crystal  space group  system  method  remark  result
As-doped 4H-SiC (P6₃mc, 1.56% of Si sites substituted, 7.6×10²⁰ cm⁻³)  -  periodic neutral impurity centers of 3m symmetry, pseudo-cubic site with a first shell of 4 C, pristine r2SCAN lattice vectors, non-SOC calculation  TASK on r2SCAN geometries  the same calculation in HSE06 missed its lab check; another form is close in energy, and other methods may prefer it  height of the Fermi level above the valence band top 3.224 eV; m*e,opt 0.441 m_0; bare plasma frequency ωp 1.54 eV
zinc-blende aluminium arsenide  F-43m  oxygen replacing arsenic, energetically preferred configuration in each charge state  HSE  not checked against measurements  minimum eigenvalue of the elastic dipole tensor P(q = +1), electron chemical potential at the VBM (positive for a defect that expands the host) -13.7 eV; second-largest principal value of the elastic dipole tensor Pij at q = +1 with the Fermi level at the valence band edge (positive sign for expansion) -13.7 eV; P_max(q = +1, EF = E_VBM), largest eigenvalue of the elastic dipole tensor (positive = expansion) -0.8 eV
diamond cubic elemental silicon  Fd-3m  defect pair of a substitutional aluminum impurity and a substitutional gallium impurity, charge -1, spin 1/2, about C3v symmetry, nucleus: Si with 4 Si at 2.35 to 2.36 Å, 3.71 Å from the atom with the most spin, mean of 3 alike  r2SCAN on HSE06 geometries  the isotropic part lacks core polarization  ²⁹Si a_iso -23.2 MHz; ²⁹Si anisotropic HFCC A_aniso (A∥ = A_iso + 2A_aniso) -4.15 MHz
reaction Rh(acac)(CO)* → Rh(acac)* + CO* on Si-terminated MnP-type RhSi(011) (axes b < a < c)  -  acac: acetylacetonate  r2SCAN+rVV10//rev-vdW-DF2  this method puts whole depositions too far uphill  ΔE of reaction with adsorbates at infinite separation 0.09 eV